Simulation summary

- TaCrAlC, (10-10) film, about 8 Å thick (on the ordered crystal's own axes), with Si for the outermost Al: HISS magnetization M 0.56 μB per atom
- ullmannite-type BiIrTe, (001) surface, film 16.3 angstroms in thickness: HSE06 (remark: doubtful: it includes the strain energy of another functional's geometry) surface formation energy 0.93 J/m^2
- Cs₂H₆IrK (space group Fm3̄m), (110) surface, film 6.2 angstroms in thickness: PBEsol VBM depth below vacuum 3.10 eV
- AgInY₄ (space group P4/mmm), (110) surface, film 7.5 angstroms in thickness: LDA (remark: doubtful: it includes the strain energy of another functional's geometry) surface formation energy 1.13 J/m^2
- Ca₂PtSi (space group R3m), Au substituting for Pt (Au_Pt), sublattice concentration 1/7: HSEsol DOS within ~0.4 eV of EF 0.497 states/eV per atom
- fcc Au, (112̄0) surface, film 10.3 angstroms in thickness: TM E_vac − EF 4.93 eV; vs measured: Au (Fm-3m): work function 5.1 eV (photoelectric)
- A15 SnV₃, Ag substituting for vanadium (Ag_V), sublattice concentration 1/24: HSE06 substitutional energy 0.98 eV
- wurtzite InN, Li substituting for In (Li_In), sublattice concentration 1/18: PBEsol (remark: doubtful) substitutional energy 2.68 eV
- AgAuCaPd (space group I4̄m2), (100) surface, film 6.3 angstroms in thickness: HISS calculated band-gap energy 0.00 eV
- N₅Nb₄ (space group I4/m), (110) surface, film 14.5 angstroms in thickness: r2SCAN DOS within ~0.2 eV of EF 0.178 states/eV per atom
- Hg₃SeTe₂ (space group I4̄m2), (100) surface, film 9.1 angstroms in thickness: PBEsol+D3 conduction band minimum below the vacuum level 4.26 eV
- MgY2Sn9 (space group P4/mmm), neutral H interstitial, 24-atom cell: HSE06 DOS within ~0.4 eV of EF 0.411 states/eV per atom
- BiTeY₂ (space group R3̄m), (112̄0) surface, film 4.4 angstroms in thickness: r2SCAN (remark: doubtful) DOS within ~0.2 eV of EF 0.728 states/eV per atom
- AgCr₂S₄ (space group C2/m): r2SCAN magnetization M 0.73 μB per atom
- As₃GaIn₃P (space group P3m1): r2SCAN calculated minimum direct energy gap 0.209 eV
- ordered Sn₀.₁₂₅Ge₀.₂₅Si₀.₆₂₅ (space group Pm), P substituting for Ge (P_Ge) (next to 3 Si and 1 Sn), sublattice concentration 1/8: r2SCAN lattice parameter a 6.879 angstrom, unit-cell parameter b 3.972 angstrom, c-axis length 6.883 angstrom, average distance from the dopant site to its 4 nearest neighbors 2.413 angstrom, relative change in volume per atom -0.821 %
- PdV₈ (space group I4/mmm): PBEsol volume 13.1 Å³ per atom
- Al₄Au₃Ca₂In (space group P4̄m2), Hg substituting for In (Hg_In), sublattice concentration 1/4: PBEsol substitutional energy -0.10 eV
- Ag₂BaGa₄Pd (space group R3̄m), Ni substituting for Pd (Ni_Pd), sublattice concentration 1/4: r2SCAN lattice parameter a 4.390 angstrom, c-axis length 29.50 angstrom, average distance from the dopant site to its 8 nearest neighbors 2.581 angstrom, relative change in volume per atom -0.948 %
- C₂N₅V₂Zr₅ (space group P1), neutral N vacancy defect (Va_N) (site 3 of 5), 28-atom supercell, referenced to the pure elements: SevenNet-l3i5 (machine-learned potential) ΔEf 3.10 eV
- In₂PdRh₃Y₂ (space group P3m1), neutral In-on-Pd antisite defect (In_Pd), 32-atom supercell: r2SCAN mean outward NN displacement Δr around the defect 0.045 angstrom, largest atomic shift in the host crystal 0.183 angstrom
- Sc4NiCu3 (space group P4/mmm), (110) surface, 6.7 Å film: HSE06 DOS within ~0.2 eV of EF 0.670 states/eV per atom
- ordered GeS₀.₅Te₀.₅ (space group Cc), neutral O interstitial defect (Oᵢ), 32-atom supercell: PBEsol largest atomic shift in the host crystal 1.663 angstrom
- Ir₃V (space group Pm3̄m), Ag substituting for vanadium (Ag_V), sublattice concentration 1/8: HSE06 DOS within ~0.4 eV of EF 0.446 states/eV per atom
- AlRh₂Ti (space group I4/mmm), (100) surface, film 8.2 angstroms in thickness: r2SCAN calculated band-gap energy 0.00 eV
- Ta2WMn (space group P4/mmm): r2SCAN calculated band-gap energy 0.00 eV
- CGaTi₂ MAX phase (space group P6₃/mmc), Cu substituting for Ti (Cu_Ti), sublattice concentration 1/16: r2SCAN+SOC (remark: doubtful: it includes the strain energy of another functional's geometry) substitutional energy 3.70 eV
- AgSO4 (space group P-1), Br substituting for S, 1 in 6: r2SCAN DOS within ~0.4 eV of EF 0.322 states/eV per atom
- AgPb2ClBr4 (space group C2/m), (100) surface, 11.9 Å film: PBEsol surface formation energy 0.32 J/m^2
- AlLa₂Ru₂ (space group C2/c): PBEsol bulk modulus K 93 GPa
- Ba₆RhSb₂ (space group P31m), neutral Rh self-interstitial (Rhᵢ), 27-atom supercell, referenced to the pure elements: HSE06 (remark: doubtful: it includes the strain energy of another functional's geometry) ΔEf -1.01 eV
- CmO2 (space group Fm-3m), Y substituting for Cm, 1 in 8: PBEsol M_tot per cell 41 μ_B, largest on-site spin moment 5.619 μ_B